Calculated properties

## Zr2S3Te (P3m1), +1% biaxial strain in the (0001) plane
r²SCAN+rVV10 results
DOS near E_F (about ±0.2 eV): 0.198 states/eV per atom
strain energy: 1.993 meV per atom
⟨σ_∥⟩ (tension positive): 1.347 GPa

## C2 Co1 N2 S1 Se1 (No. 8)
r²SCAN+rVV10 results
remark: doubtful
harmonic average of the effective mass of holes over crystal directions: 0.769 mₑ

## ordered Mg0.875Cd0.125O (No. 65), using the Mg7ZnO8 cell parameters
HSE06+BSE results
n at 589 nm including e–h interaction: 1.851

## Al1 Sb6 Y5 (No. 146)
DFT (PBEsol) results
formation energy: -0.69 eV/atom

## Cd5 S2 Te4 Zn1 (No. 156)
PET-MAD-S 1.6 (machine-learned potential) results
remark: without LO-TO splitting
highest-frequency Γ mode without LO–TO splitting: 296 cm-1

## As1 C1 Hf1 Ti1 (No. 187)
DFT (PBEsol) results
formation energy: -0.98 eV/atom

## Pt3 W1 (No. 221)
HISS results
remark: without LO-TO splitting
highest-frequency Γ mode without LO–TO splitting: 173 cm-1

## ordered Rb0.5Li0.5Cl (No. 129)
DFT (PBEsol) results
static dielectric constant ε_0: 7.4